Computed values

According to r²SCAN, W$_2$CuPt [Pmmm] has a density of 17.86 g/cm^3, an average nearest-neighbour interatomic distance of 2.608 Å, a unit-cell edge length a of 2.675 Å, a unit-cell edge length b of 4.075 Å, a unit-cell parameter c of 5.343 Å and an average Cu-site bond length (12 nearest neighbors) of 2.724 Å.
According to MS2, TaCu$_2$Al$_3$ [P4/mmm] has a theoretical bandgap of 0.00 eV.
According to r²SCAN, TaIr$_5$ [C2/m] has a density of 21.52 g/cm^3, an average nearest-neighbour interatomic distance of 2.729 Å, a unit-cell edge length a of 8.715 Å, a unit-cell edge length b of 3.887 Å, a unit-cell parameter c of 5.484 Å and a cell angle beta (conventional cell) of 108.4 degrees.
At the r²SCAN level, BaSr$_2$Mn$_2$O$_8$ [R3m] (remark: doubtful: the cell and its end members may not have kept one structure) shows a mixing energy relative to Ba$_3$Mn$_2$O$_8$ and Sr$_3$Mn$_2$O$_8$ in the R$\bar{3}$m structure of 16.94 meV atom⁻¹.
According to DD-RSH-CAM, Zr$_3$S$_2$Se$_4$ [R3] has a theoretical E$_g$ (direct) of 1.928 eV.
At the r²SCAN level, Au$_2$TiAl [Fm$\bar{3}$m] (remark: without LO-TO splitting) shows a highest optical phonon frequency at Γ of 222 cm^-1.
At the vdW-DF2 level, ordered Ge$_{0.625}$Si$_{0.375}$ [Pm] (remark: doubtful: it includes the strain energy of another functional's geometry) shows an enthalpy of formation of 0.12 eV/atom.
According to optB88-vdW, sodium indium double tungstate [P$\bar{3}$m1] (remark: doubtful) has an average electron effective mass of 1.10 m_0.
At the PBEsol level, Ba3La3AlGa2Si3 [C2] shows an enthalpy of formation of -0.48 eV/atom.
According to PBEsol, La$_3$O$_4$Br [P4/mmm] has an enthalpy of formation of -3.31 eV/atom.
According to EAM (force field), B19 TiAu (biaxial ε$_∥$ = -2%, (100) plane) has an E$_{strained}$ − E$_{unstrained}$ of 8.767 meV atom⁻¹ and a mean in-plane normal stress in the tension-positive convention of -4.188 GPa.
According to PBEsol, LaGa$_2$AlSb$_4$ [C2/m] has a density of electronic states g(E) within roughly 0.2 eV on either side of the Fermi level of 0.533 states/eV per atom.